Computed values

| crystal | space group | case | theory | result |
|---|---|---|---|---|
| ullmannite-type PdSbS | - | Sn substituting for Sb (SnSb), site fraction 1/8 | DFT (PBE) | ΔE_sub -0.20 eV |
| Li4PdCdIn2 | R3m | Au substituting for Cd, 1 in 4 | DFT (PBE) | DOS within ~0.4 eV of EF 0.340 states/eV per atom |